| Crystal | Symmetry | Case | Theory | Remark | Result |
|---|---|---|---|---|---|
| monoclinic O2Zr | - | defect pair of magnesium substituting for zirconium and fluorine substituting for oxygen | DFT-HSE06 | - | binding energy for E_F = E_v + E_g/2 (isolated defects minus complex) 0.90 eV; binding energy for n-type limit, E_F = E_c (isolated defects minus complex) 0.76 eV; binding energy for neutral defects (isolated defects minus complex) 4.01 eV |
| MgSe2Zn | Cm, no. 8 | nitrogen substituting for selenium, 2a site, fractional coordinates 0.44, 0, 0.8, growth limit where the defect forms most readily | r2SCAN+rVV10 with HSE06 band edges | further charges may be stable | charge-state +1 formation energy (E_F at the VB maximum) 3.07 eV; charge-state 0 formation energy (E_F at the VB maximum) 2.49 eV; charge-state -1 formation energy (E_F at the VB maximum) 2.98 eV |
| orthorhombic O3SmTi(100) | - | terminated by 2 O, with Sm beneath, from the bulk band edges | DFT-HSE06 | 4f levels left out | valence band maximum below the vacuum level 3.81 eV |
| YAg2CuF8 | P-1 | (001) surface, ending in 0.5 Ag (out of AgF) over F, F, Y, F, F, AgF and F and, on the other side, ending in Ag0.5F (out of AgF) over F | DFT-r2SCAN | - | γ_avg 0.55 J/m²; half the trace of the mean surface stress tensor (tensile positive) 0.5 N/m |
| BaPt2(111) | Fd-3m, no. 227 | terminated by a half layer of Pt, with Ba beneath | DFT-r2SCAN | - | scalar surface stress ½ Tr f (positive if tensile) 2.7 N/m |
| Cu2Ga2S3Se | C2, no. 5 | vacant selenium site | DD-RSH-CAM | - | (+2/0) transition level above the valence band 0.47 eV; (+2/0) transition level below the conduction band 2.05 eV; (0/−1) acceptor level above the valence band 2.03 eV; (0/−1) acceptor level below the conduction band 0.49 eV; (−1/−2) double acceptor level above the valence band 2.05 eV; (−1/−2) double acceptor level below the conduction band 0.47 eV |
| AlGa7O12 | P-1, no. 2 | nitrogen substituting for oxygen, 2i site at (0.29, 0.06, 0.28) | DFT-HSE06 | - | (+1/0) donor level above the valence band 1.10 eV; (+1/0) donor level below the conduction band 3.28 eV; (0/−1) acceptor level above the valence band 1.73 eV; (0/−1) acceptor level below the conduction band 2.65 eV |
| OSZn2 | I-42d, no. 122 | nitrogen substituting for sulfur | r2SCAN with HSE06 band edges | - | luminescence band width at 300 K for capture of an electron by the defect with charge 0 0.39 eV |